First-principles data

PBE gives ScGa₃Al₂N₆ (space group Cm, #8) (under uniaxial strain of +1.5% in the [100] direction) a d_max from Ga to its first coordination shell of 2.024 angstrom and a strain averaged over the two transverse directions of -0.393 %. PBEsol gives AlGa₂N₃ (space group Imm2, #44) (+0.5% (001) biaxial strain) a d_max from Ga to its first coordination shell of 1.958 angstrom and a lattice strain Δd/d0 of the (001) planes of -0.554 %. PBE gives Ag2Co2AlGaO6 (space group Pmm2) (-1.2% biaxial strain in the (001) plane) (remark: not the ground state) a d_max from Ga to its first coordination shell of 1.945 angstrom and a lattice strain Δd/d0 of the (001) planes of 0.928 %. PBEsol predicts that Ga3AlO6 (space group Cm) (-1.6% biaxial strain in the (001) plane) has a d_max from Ga to its first coordination shell of 2.068 angstrom and a lattice strain Δd/d0 of the (001) planes of 1.065 %. r2SCAN gives Ga₅AlAs₆ (space group Cm, #8) (-1% (001) biaxial strain) a d_max from Ga to its first coordination shell of 2.453 angstrom and a lattice strain Δd/d0 of the (001) planes of 0.684 %. PBEsol predicts that InGaAlN3 (space group Cm) (-0.5% biaxial strain in the (001) plane) has a d_max from Ga to its first coordination shell of 1.988 angstrom and a lattice strain Δd/d0 of the (001) planes of 0.403 %. PBE gives Ga2SiO5 (space group Pnma) (-3% biaxial strain in the (010) plane) a d_max from Ga to its first coordination shell of 2.006 angstrom and a lattice strain Δd/d0 of the (010) planes of 2.012 %. PBEsol predicts that GaSn₁₁ (space group Cm, #8) (-0.8% (001) biaxial strain) has a d_max from Ga to its first coordination shell of 3.382 angstrom and a lattice strain Δd/d0 of the (001) planes of 0.732 %. r2SCAN gives InBiGaAlSb₄ (space group Aem2, #39) a d_max from Ga to its first coordination shell of 2.704 angstrom. PBEsol gives Cu₆GaPb (space group Pmm2, #25) (under uniaxial strain of -3% in the [100] direction) a d_max from Ga to its first coordination shell of 2.869 angstrom and a strain averaged over the two transverse directions of 1.427 %. PBEsol gives monoclinic InGaO3 (space group C2/m) (+3% biaxial strain in the (010) plane) a d_max from Ga to its first coordination shell of 1.913 angstrom and a lattice strain Δd/d0 of the (010) planes of -1.822 %. PBE+D3(BJ) predicts that GaNbSe₄ (space group P2/m, #10) (-0.8% (100) biaxial strain) has a d_max from Ga to its first coordination shell of 2.743 angstrom and a lattice strain Δd/d0 of the (100) planes of 0.925 %. PBE predicts that InGa₃O₆ (space group Cm, #8) (+3% (010) biaxial strain) has a d_max from Ga to its first coordination shell of 2.210 angstrom and a lattice strain Δd/d0 of the (010) planes of -1.589 %. PBE gives Ga₃AlAs₄ (space group Amm2, #38) (under uniaxial strain of -1.5% in the [001] direction) a d_max from Ga to its first coordination shell of 2.495 angstrom and a strain averaged over the two transverse directions of 0.481 %. PBEsol predicts that InGa₃P₃As (space group Cm, #8) (-1% (001) biaxial strain) has a d_max from Ga to its first coordination shell of 2.461 angstrom and a lattice strain Δd/d0 of the (001) planes of 0.784 %. PBEsol predicts that elemental gallium-I (-3% (001) biaxial strain) has a d_max from Ga to its first coordination shell of 2.703 angstrom and a lattice strain Δd/d0 of the (001) planes of 2.511 %. PBEsol predicts that In₃GaTe₂Se₂ (space group C2, #5) (+0.75% (010) biaxial strain) has a d_max from Ga to its first coordination shell of 2.657 angstrom and a lattice strain Δd/d0 of the (010) planes of -0.554 %. PBEsol gives lanthanum gallium oxide (space group Imma, #74) (-0.8% (010) biaxial strain) a d_max from Ga to its first coordination shell of 1.994 angstrom and a lattice strain Δd/d0 of the (010) planes of 0.736 %. r2SCAN gives InGaTe2 (space group I222) (at 2 GPa) a d_max from Ga to its first coordination shell of 3.546 angstrom and a relative volume variation of -6.873 %. r2SCAN gives ScGaGeSiO₇ (space group P1, #1) (-3% (001) biaxial strain) a d_max from Ga to its first coordination shell of 2.033 angstrom and a lattice strain Δd/d0 of the (001) planes of 2.648 %. PBEsol predicts that InGaSeTe (space group Cm) (-0.5% biaxial strain in the (100) plane) has a d_max from Ga to its first coordination shell of 2.982 angstrom and a lattice strain Δd/d0 of the (100) planes of 0.350 %. PBEsol gives Ga₃AlN₄ (space group Pm, #6) (-0.75% (001) biaxial strain) a d_max from Ga to its first coordination shell of 1.955 angstrom and a lattice strain Δd/d0 of the (001) planes of 0.490 %. r2SCAN+D3(BJ) gives In5Ga3Se5S3 (space group Pm) (+1% biaxial strain in the (001) plane) a d_max from Ga to its first coordination shell of 2.630 angstrom and a lattice strain Δd/d0 of the (001) planes of -0.747 %. PBE predicts that In2GaAlN4 (space group Cm) (+1% uniaxial strain along [100]) has a d_max from Ga to its first coordination shell of 2.034 angstrom and a strain averaged over the two transverse directions of -0.266 %. PBE predicts that Ga₅AlN₄P₂ (space group Cm, #8) (+2% (001) biaxial strain) has a d_max from Ga to its first coordination shell of 2.323 angstrom and a lattice strain Δd/d0 of the (001) planes of -1.416 %. PBEsol gives In₃GaPSb₂As (space group Pmm2, #25) (under uniaxial strain of -2% in the [001] direction) a d_max from Ga to its first coordination shell of 2.614 angstrom and a strain averaged over the two transverse directions of 0.711 %. PBE gives In₂Ga₂SeTe₃ (space group Fmm2, #42) (3 GPa) a d_max from Ga to its first coordination shell of 2.669 angstrom and a relative volume variation of -10.25 %. PBE predicts that In₄GaAl₃N₈ (space group Cm, #8) (-0.5% (001) biaxial strain) has a d_max from Ga to its first coordination shell of 2.121 angstrom and a lattice strain Δd/d0 of the (001) planes of 0.386 %. PBEsol gives In2GaN3 (space group Pm) (-2.4% uniaxial strain along [010]) a d_max from Ga to its first coordination shell of 1.992 angstrom and a strain averaged over the two transverse directions of 0.683 %. PBEsol predicts that In₂AuGaP₄ (space group Pmm2, #25) has a d_max from Ga to its first coordination shell of 2.391 angstrom. PBE gives In₃GaAlSb₅ (space group Cm, #8) (-3% (100) biaxial strain) a d_max from Ga to its first coordination shell of 2.693 angstrom and a lattice strain Δd/d0 of the (100) planes of 2.146 %. PBEsol predicts that GaAl₃N₄ (space group C2/m, #12) (-2% (001) biaxial strain) has a d_max from Ga to its first coordination shell of 1.918 angstrom and a lattice strain Δd/d0 of the (001) planes of 1.176 %.